First-principles data

Pd$_{5}$Te$_{2}$ [C2/m] by DFT-r2SCAN -> mean atomic volume 17.5 Å³/atom
Zr$_{2}$N [I4$_{1}$/amd], spin polarization neglected by DFT-r2SCAN -> mean atomic volume 16.4 Å³/atom
ScVO$_{3}$ [Pnma] by r2SCANh -> mean atomic volume 10.2 Å³/atom
LaCu$_{3}$O$_{6}$ [R$\bar{3}$m] by DFT-r2SCAN -> mean atomic volume 14.1 Å³/atom